First-principles data

tetragonal La₃BN₃(100) (space group P4/mmm, tetragonal); PBEsol; work function 2.5 eV
monoclinic PbBe₂(PO₄)₂ (space group P2₁/c, monoclinic), F at the O position; the study of a defect in HSE06 (on r²SCAN's structures); dopant donor ionisation energy from the conduction-band edge calculated with HSE06 1.68 eV; defect acceptor charge transition level (CTL) relative to EV from the HSE06 hybrid functional 4.51 eV; HSE06-calculated depth ΔE of the deepest defect level from the closer of Ec and Ev 1.68 eV
orthorhombic BaIrAs₂(001) (space group Cmcm, orthorhombic); PBEsol; work function 3.5 eV
RbPb26Se26F (space group Fm-3m); HSEsol; E_form -0.7 eV per atom
cubic CsGe (space group P4̄3n, cubic); HSE06; theoretical minimum vertical gap between the valence and conduction bands 1.95 eV; theoretical band gap including spin-orbit coupling 1.94 eV
Ca2Hf3Ge4 (space group Pnma); r2SCAN; ρ 7.92 g/cm3; signed distance to the hull of all other phases (positive above) 60 meV/atom; E_coh per atom 5.01 eV per atom; density of states at the Fermi level 0.36 per eV per atom
Ca4Sc7ZrO16 (space group Pmc21); r2SCAN; bulk elastic modulus 158 GPa
Li2BiSbS4 (space group Pmn21); r²SCAN+D4; G-modulus 15 GPa; modulus of elasticity in tension 40 GPa
Ta3V3Ni16Si7 (space group Fmm2); r2SCAN; magnetic moment per atom 0.1 μ_B/atom
TiMnSi2 (space group Pbam), elements: metals; r2SCAN; lowest formation energy of an AB + BA antisite defect pair 1.77 eV
TiVO4 (space group C2/m); r²SCAN+U; bulk elastic modulus 193 GPa
BiAs3O6 (space group P-1); r2SCAN; E_form -1.2 eV per atom
orthorhombic NbPtAl(021) (space group Cmcm, orthorhombic); r2SCAN; γ_surf 2.3 J/m^2
Zr5ZnSb2 (space group I4/mcm); r²SCAN+rVV10; G-modulus 61 GPa; modulus of elasticity in tension 157 GPa
Sr2TeF2 (space group I4/mmm); derived from r²SCAN, and from the RPA on the lowest face (on RPBE's orbitals, with r²SCAN's relaxation); Griffith fracture toughness (RPA) 0.27 MPa √m
tetragonal Zr₃Ru₄Bi (space group P4/mmm, tetragonal); r²SCAN+rVV10 (remark: the magnetic order is undecided); largest atomic magnetic moment 0.30 μ_B; magnetisation μ0M 0.07 T; absolute value of the spin polarization at EF 81 %; energy change from FM to the most stable non-FM ordering 9 meV per magnetic atom